CrTiCN (Cm) (+1.5% biaxial strain in the (001) plane, other dimensions held) was studied in LDA, where its net spin moment equals 0.00 μ_B/atom. Cr2SeO4F2 (C2/c) was studied in r2SCAN, where its net spin moment equals 0.00 μ_B/atom. Within PBEsol, MgMnSeTe (Pm) (-1% uniaxial strain along [001]) is found to have a net spin moment of 0.00 μ_B/atom. KCdMnF6 (Imma) was studied in PBE+U, where its net spin moment equals 0.00 μ_B/atom. Within PBEsol, Mn3AuZn2 (Cmmm) (+1.6% uniaxial strain along [001]) is found to have a net spin moment of 1.60 μ_B/atom. Within revPBE, FeNiCdZn (Pmm2) (-1.2% biaxial strain in the (001) plane) is found to have a net spin moment of 0.76 μ_B/atom. Within PBEsol, manganese diboride (P6/mmm) (remark: not the ground state) is found to have a net spin moment of 0.58 μ_B/atom. In experiments on MnB2 (P6/mmm), the saturation moment per atom is 0.0633 μB (AlB2 type). Fe3Pb2 (R-3m) was studied in MS2, where its net spin moment equals 1.38 μ_B/atom.